Within PET-OMAD-S (machine-learned potential), ZnPbHg6Te8 (space group Pm) is found to have a formation energy of -0.15 eV per atom.

Within PET-OMat-S (machine-learned potential), Sr2Pd4Si3 (space group I-4m2) is found to have a formation energy of -0.70 eV per atom.

V₂Ni₃ (space group I4/mmm, #139) was studied in PBEsol, where its formation energy equals -0.18 eV per atom.

Sb₂Se₂Te (space group R3m, #160) was studied in r²SCAN (remark: doubtful: it includes the strain energy of another functional's geometry), where its formation energy equals -0.23 eV per atom.

MgHg₅S₆ (space group C222, #21) was studied in BEEF-vdW, where its formation energy equals -0.30 eV per atom.

Within SevenNet-l3i5 (machine-learned potential), ZnPb₃S₃Se (space group R3m, #160) is found to have a formation energy of -0.49 eV per atom.

HfNiSi₂ (space group Pmn2₁, #31) was studied in r²SCAN, where its formation energy equals -0.57 eV per atom.

LiAgPb₂Te₂F₂ (space group P4̄m2, #115) was studied in r²SCAN, where its formation energy equals -1.31 eV per atom.

Cu₄InSn₂Sb (space group I4/mmm, #139) was studied in r²SCAN+rVV10, where its formation energy equals 0.24 eV per atom.

Within r²SCAN+rVV10, SrClI (space group C2/m, #12) is found to have a formation energy of -2.53 eV per atom.

Within PBEsol, CdHg4Se2Te3 (space group C2/m) is found to have a formation energy of -0.13 eV per atom.

Within LDA, Rb₂GeBr₃Cl₂I (space group Cm, #8) (Cm order with 50% unlike pairs) (remark: doubtful: it includes the strain energy of another functional's geometry) is found to have a formation energy of -1.54 eV per atom.

Re₂MoSe₄Te₂ (space group P3m1, #156) was studied in rVV10, where its formation energy equals -0.05 eV per atom.

LiCa₂AgCl₆ (space group R3, #146) was studied in rSCAN (remark: doubtful: it includes the strain energy of another functional's geometry), where its formation energy equals -2.16 eV per atom.

MnNiSn (space group P6₃/mmc, #194) was studied in PBEsol, where its formation energy equals -0.10 eV per atom.

Be₄Mg₂SeTe₅ (space group Cm, #8) was studied in r²SCAN, where its formation energy equals -0.68 eV per atom.

Cd₂Fe₂Ge₂N (space group C2/m, #12) was studied in r²SCAN (remark: doubtful: it includes the strain energy of another functional's geometry), where its formation energy equals 0.35 eV per atom.

LaFeIrSn₂ (space group I4̄m2, #119) was studied in MACE-MPA-0 (machine-learned potential) (remark: not the ground state), where its formation energy equals -0.32 eV per atom.

Within r²SCAN, Sc6HfGeN (space group F-43m) (remark: doubtful: it includes the strain energy of another functional's geometry) is found to have a formation energy of -0.57 eV per atom.

Within HSE06, Sr2TiBiS6 (space group R-3) (remark: doubtful: it includes the strain energy of another functional's geometry) is found to have a formation energy of -1.24 eV per atom.

RbCuInF₆ (space group P3̄1c, #163) was studied in PBEsol, where its formation energy equals -2.23 eV per atom.

Within PET-MAD-S 1.6+D3(BJ) (machine-learned potential), KInSe₂ (space group I4̄2d, #122) is found to have a formation energy of -1.09 eV per atom.

Within PET-MAD-S 1.6 (machine-learned potential), LiAg2PCl6 (space group R3) is found to have a formation energy of -0.94 eV per atom.

CuPbF₆ (space group P3, #143) was studied in PBEsol (remark: doubtful), where its formation energy equals -1.73 eV per atom.

MoPd3Si5 (space group P3m1) was studied in r²SCAN, where its formation energy equals -0.07 eV per atom.

Within vdW-DF-cx, SrCu (space group Pm3̄m, #221) is found to have a formation energy of 0.13 eV per atom.

MgHg₂Zn₂Se₅ (space group I4̄m2, #119) was studied in r²SCAN, where its formation energy equals -0.71 eV per atom.

Within HSE06, Lu₂ScAlO₆ (space group C2/m, #12) is found to have a formation energy of -3.48 eV per atom.

Ga₃SbSe₂Te₄ (space group Pm, #6) was studied in rSCAN (remark: doubtful: it includes the strain energy of another functional's geometry), where its formation energy equals -0.30 eV per atom.

Mg₂Zn₃Se₅ (space group Imm2, #44) was studied in r²SCAN, where its formation energy equals -1.09 eV per atom.

MgHg₄S₅ (space group P3m1, #156) (P3m1 order with 10% unlike pairs) was studied in r²SCAN (remark: doubtful: two programs disagree under PBEsol), where its formation energy equals -0.48 eV per atom.

Ba₂SnBi₂ (space group Cmc2₁, #36) was studied in SOGGA11 (remark: doubtful: it includes the strain energy of another functional's geometry), where its formation energy equals -0.81 eV per atom.